beta-Ga2O3 (C2/m), vacancy of Ga, on the Ga site with 4 O neighbours at a mean 1.84 Å, net spin 2 μB at charge -1 and 1 μB at charge -2, in a metastable form at charge -1 by DD-r2SCAN + one-dimensional multiphonon theory with HSE06 coupling (remark: one charge is never the lowest (negative U); from an extrapolated curve; such values missed their lab check badly, and real capture can be far faster) -> direct multiphonon capture cross-section at 300 K (electron capture at charge -1) 1.6e-22 cm²
zinc-blende gallium phosphide (No. 216), Ga-site Ru, net magnetization 0 μB (q = +1), 1 μB (q = 0) by HISS + one-dimensional multiphonon theory with HSE06 coupling (remark: other routes probably dominate; such values missed their lab check badly, and real capture can be far faster) -> direct multiphonon capture cross-section at 300 K (hole capture at charge 0) 7.4e-21 cm²
4H-silicon carbide, Fe at an interstitial site, net magnetization 2 μB (q = +2), 3 μB (q = +1), metastable geometry for q = +2 by r2SCAN + one-dimensional multiphonon theory with HSE06 coupling (remark: a lower electronic state was found; such values missed their lab check badly, and real capture can be far faster) -> direct multiphonon capture cross-section at 300 K (hole capture at charge +1) 1e-18 cm²
c-silicon, Ag–H defect pair (Ag<sub>Si</sub>–H<sub>i</sub>), net magnetization 1 μB (q = +1), 2 μB (q = 0) by DD-r2SCAN + one-dimensional multiphonon theory with HSE06 coupling (remark: the spin is unsure; from an extrapolated curve; such values missed their lab check badly, and real capture can be far faster) -> direct multiphonon capture cross-section at 300 K (hole capture at charge 0) 1.4e-14 cm²